First-principles data

| Compound | Case | Functional | Remark | 0 K thermochemical limit for the reaction [eV] |
|---|---|---|---|---|
| ion-pair production in the gas phase (e + RuO$_{2}$H → Ru(O)H⁺ + O⁻ + e) | - | B2GP-PLYP-D3(BJ)//ωB97X-D3(BJ) | not checked against measurements; a ground state's spin is unsure | 13.16 |
| gas-phase dissociative ionization e⁻ + CH2(SiMe3)2 → CH2SiMe3 + SiMe3⁺ + 2 e⁻ | parent molecule: bis(trimethylsilyl)methane | PBE0-D3(BJ)//ωB97X-D3(BJ) | not checked against measurements | 10.03 |
| electron-impact ion-pair formation from gas-phase PH$_{2}$(OH) yielding PH$_{2}$⁺ and OH⁻ | - | ωB97M-V//ωB97X-D3(BJ) | not checked against measurements | 11.79 |
| gas-phase electron-impact dissociative ionization CH$_{3}$F + e⁻ → H⁺ + CH$_{2}$F + 2e⁻ | - | r²SCAN-D4//ωB97X-D3(BJ) | - | 17.67 |